Calculated properties

With r2SCAN, we obtain for the (100) surface of Mo2O3 [Pbcn] a γ_surf of 1.27 J m-2.

Calculations on the (105) surface of Th5AuSiAs3 [Imm2] with r2SCAN+rVV10 yield a γ_surf of 1.10 J m-2.